DFT results

| Formula | Case | Method | Remark | Result |
|---|---|---|---|---|
| Al(CH3)3Cl on Co(0001) | - | optB88-vdW//rev-vdW-DF2 | the same calculation in rev-vdW-DF2 missed its lab check; a bond is so stretched that an adsorbate may be little more than its pieces; some starts fell apart, so it may be short-lived | formation energy (against Al(s), CH4(g), HCl(g) and H2(g)) -0.83 eV |
| CCO on Ru(10-11) | - | rev-vdW-DF2 | this method missed its lab check | formation energy (against CH4(g), H2O(g) and H2(g)) 2.05 eV |
| substitutional fluorine impurity (F_O) in an amorphous oxide of In and Ga in the atomic ratio 1:1 | at an O site originally bonded to Ga at 1.88 Å, Ga at 1.90 Å, In at 2.18 Å, Fermi level at the conduction band minimum, against ½F2 and ½O2 | HSE06 | a learned potential made the glass; not checked against measurements; one site in one model; may include the glass's own relaxation | formation energy (charge +1) -0.34 eV; formation energy (charge -1) 0.98 eV |
| an N vacancy near the interface of SiO2 on GaN(1-100) | 1.8 Å into the GaN from interface 2, at a site bonded to 4 Ga, Fermi level at the VBM of GaN, against N2 molecules | HSE06 | one site in one model; not checked against measurements | formation energy (charge +3) -0.39 eV; formation energy (charge 0) 3.44 eV; formation energy (charge -1) 6.58 eV; formation energy (charge -3) 15.87 eV |
| H atom adsorbed on Ir(111) at an I precoverage of 3.9 nm⁻² | 1.03 nm² cell | rev-vdW-DF2 | this method missed its lab check on clean surfaces | formation energy (against H2(g)) -0.44 eV; change in adsorption energy from the clean surface (positive if weaker) 0.06 eV |
| NH2 adsorbed on the Rh(111) surface with 1.9 preadsorbed acetylacetonate ligands per nm² | 1.57 nm² cell, acac: acetylacetonate | rev-vdW-DF2 | this method missed its lab check on clean surfaces | formation energy (against NH3(g) and H2(g)) -0.53 eV |
| interstitial Cl in amorphous InGaZnO4 | at a site where it rests at charge -1 as a chloride ion, with Cl bonded to In at 2.64 Å, Zn at 2.64 Å, Fermi level at the conduction band minimum, against ½Cl2 | HSE06 | a learned potential made the glass; not checked against measurements; one site in one model | formation energy (charge -1) -1.50 eV |
| interstitial Cl in amorphous In-Ga-Zn oxide (In:Ga:Zn = 2:2:1) | at a site where it rests at charge -1 as a chloride ion, with Cl bonded to In at 2.42 Å, In at 2.58 Å, Zn at 2.62 Å, In at 2.64 Å, Fermi level at the conduction band minimum, against ½Cl2 | r2SCAN | a learned potential made the glass; not checked against measurements; one site in one model | formation energy (charge -1) 0.29 eV |
| Ir(CH2CHCH)(CO)3 adsorbate on the Al/Ir-terminated IrAl(110) facet | - | rev-vdW-DF2 | this method missed its lab check | formation energy (against Ir(s), CH4(g), H2O(g) and H2(g)) 6.80 eV |
| Ti(N(CH3)2)Cp adsorbed on Al-terminated Al3Ti(110) | - | RPBE//rev-vdW-DF2 | the same calculation in rev-vdW-DF2 missed its lab check | formation energy (against Ti(s), CH4(g), NH3(g) and H2(g)) 7.12 eV |
| HCO* on tetragonal MoSi2(110) (Mo/Si termination) | - | rev-vdW-DF2 | this method missed its lab check | formation energy (against CH4(g), H2O(g) and H2(g)) 0.65 eV |
| TiNCl2 adsorbate on the N/Ti-terminated TiN(100) facet | - | r2SCAN+rVV10//rev-vdW-DF2 | the same calculation in rev-vdW-DF2 missed its lab check | formation energy (against Ti(s), HCl(g), NH3(g) and H2(g)) -5.07 eV |
| CHCC on Mo(321) | - | RPBE//rev-vdW-DF2 | the same calculation in rev-vdW-DF2 missed its lab check | formation energy (against CH4(g) and H2(g)) 3.28 eV |
| nitrogen vacancy (V_N) in the vicinity of the Si3N4/Si(001) interface | 0.3 Å into the amorphous Si3N4 from interface 1, at a site bonded to 3 Si, Fermi level at the VBM of Si, against N2 molecules | r2SCAN | one site in one model; the defect moves or rebonds away from this site; not checked against measurements | formation energy (charge -1) 3.38 eV |
| CH3C(CH2)N adsorbed on Al/Ni-terminated NiAl(110) | - | RPBE//rev-vdW-DF2 | the same calculation in rev-vdW-DF2 missed its lab check | formation energy (against CH4(g), NH3(g) and H2(g)) 4.17 eV |
| an interstitial O2 molecule in amorphous In-Ga-Zn oxide (In:Ga:Zn = 5:1:6) | at a site beside a void where it rests at charge 0 as a triplet O2 molecule, with O bonded to Zn at 2.27 Å, and O bonded to no metal, Fermi level at the conduction band minimum, against O2 gas | HISS | a learned potential made the glass; not checked against measurements, and a related check on crystals missed; without dispersion; one site in one model | formation energy (charge 0) 1.16 eV; formation energy (charge -1) 0.07 eV; formation energy (charge -2) -0.91 eV |
| extra H atom at an interstitial site near the amorphous Al2O3/amorphous InGaZn4O7 interface | 1.7 Å into the amorphous InGaZn4O7 from interface 2, bonded to 1 O at charge +1, bonded to 2 Zn at charge -1, Fermi level at the VBM of amorphous InGaZn4O7, against H2 molecules | HISS | one site in one model; not checked against measurements | formation energy (charge 0) 2.49 eV; formation energy (charge -1) 4.50 eV |
| Ti(CH3) on the silicon-terminated (021) surface of C49-phase TiSi2 (lattice parameters a < c < b) | - | r2SCAN+rVV10//rev-vdW-DF2 | the same calculation in rev-vdW-DF2 missed its lab check | formation energy (against Ti(s), CH4(g) and H2(g)) -0.54 eV |
| substitutional fluorine impurity (F_O) in amorphous Ga2O3 | at an O site originally bonded to Ga at 1.86 Å, Ga at 1.89 Å, Ga at 1.96 Å, Fermi level at the conduction band minimum, against ½F2 and ½O2 | HSE06 (relaxed in HSE06) | a learned potential made the glass; not checked against measurements; one site in one model | formation energy (charge +1) 0.40 eV |
| F on O's site in amorphous In-Ga-Zn oxide (In:Ga:Zn = 3:1:2) | at an O site originally bonded to Ga at 1.80 Å, In at 2.07 Å, In at 2.24 Å, Fermi level at the conduction band minimum, against ½F2 and ½O2 | HSE06 (relaxed in HSE06) | a learned potential made the glass; not checked against measurements; one site in one model; the ion has left its site, so it's more like an interstitial near a neutral vacancy | formation energy (charge -1) 0.13 eV |
| substitutional fluorine impurity (F_O) in an amorphous oxide of In and Zn in the atomic ratio 1:1 | at an O site originally bonded to In at 2.08 Å, In at 2.12 Å, In at 2.15 Å, Fermi level at the conduction band minimum, against ½F2 and ½O2 | HSE06 (relaxed in HSE06) | a learned potential made the glass; not checked against measurements; one site in one model; may include the glass's own relaxation | formation energy (charge +1) -1.29 eV; formation energy (charge -1) -0.31 eV |
| SiH adsorbed on Si-terminated t-WSi2(112) | - | r2SCAN+rVV10//rev-vdW-DF2 | the same calculation in rev-vdW-DF2 missed its lab check | formation energy (against SiH4(g) and H2(g)) -0.36 eV |
| self-trapped holes (a peroxide at charge +2) in amorphous In-Ga-Zn oxide (In:Ga:Zn = 1:3:2) | on atoms within a few Å of an O site at the top of the valence band, originally bonded to Ga at 1.84 Å, Ga at 1.86 Å, Zn at 1.97 Å, Fermi level at the conduction band minimum, against the perfect film | r2SCAN | a learned potential made the glass; not checked against measurements, and a related check on crystals missed; one site in one model; the holes would rather be in the valence band | formation energy (charge +2) 3.61 eV |
| Al(CH3)2BrCl/γ-TiAl(110) (Al-terminated) | - | RPBE//rev-vdW-DF2 | the same calculation in rev-vdW-DF2 missed its lab check | formation energy (against Al(s), HBr(g), CH4(g), HCl(g) and H2(g)) -1.50 eV |
| one F atom replacing one O atom in amorphous In-Ga-Zn oxide (In:Ga:Zn atomic ratio 3:2:1) | at an O site originally bonded to Ga at 1.82 Å, Zn at 1.88 Å, In at 2.14 Å, Fermi level at the conduction band minimum, against ½F2 and ½O2 | r2SCAN | a learned potential made the glass; not checked against measurements; one site in one model; in a larger cell the conduction band may take its electrons | formation energy (charge -1) 0.90 eV |
| interstitial F in amorphous In-Ga-Zn oxide (In:Ga:Zn = 1:1:2) | mean over sites, Fermi level at the conduction band minimum, against ½F2 | HSE06 | a learned potential made the glass; not checked against measurements | formation energy (charge -1) -3.16 eV |
| substitutional nitrogen impurity (N_O) in an amorphous oxide of In and Ga in the atomic ratio 3:1 | mean over 4 sites with 3 In + 1 Ga around the defect's anion, Fermi level at the conduction band minimum, against ½N2 and ½O2 | HSE06 | a learned potential made the glass; not checked against measurements, and a related check on crystals missed; a single hole may be bound too weakly | formation energy (charge 0) 4.92 eV |
| F at an interstitial site in amorphous In-Ga-Zn oxide (In:Ga:Zn = 1:1:4 at. ratio) | at a site where it rests at charge -1 as a fluoride ion, with F bonded to Zn at 2.01 Å, In at 2.40 Å, Zn at 2.49 Å, In at 2.57 Å, Fermi level at the conduction band minimum, against ½F2 | HISS | a learned potential made the glass; not checked against measurements; one site in one model | formation energy (charge -1) -3.36 eV |
| CH3O adsorbed on Ni-terminated δ-Ni2Si(100) (axes b < a < c) | - | r2SCAN+rVV10//rev-vdW-DF2 | the same calculation in rev-vdW-DF2 missed its lab check | formation energy (against CH4(g), H2O(g) and H2(g)) 0.31 eV |
| CHC(CH)N adsorbed on Si-terminated CoSi2(111) precovered with 16.1 Si per nm² | 1.12 nm² cell | optB88-vdW//rev-vdW-DF2 | the same calculation in rev-vdW-DF2 missed its lab check on clean surfaces | formation energy (against CH4(g), NH3(g) and H2(g)) 5.63 eV; change in adsorption energy from the clean surface (positive if weaker) 1.23 eV |
| AlH(CH3) adsorbate on the Al/Co-terminated CoAl(110) facet | - | optB88-vdW//rev-vdW-DF2 | the same calculation in rev-vdW-DF2 missed its lab check | formation energy (against Al(s) and CH4(g)) -1.58 eV |
| CHCC adsorbed on Ni/Si-terminated NiSi(111) | - | optB88-vdW//rev-vdW-DF2 | the same calculation in rev-vdW-DF2 missed its lab check | formation energy (against CH4(g) and H2(g)) 4.09 eV |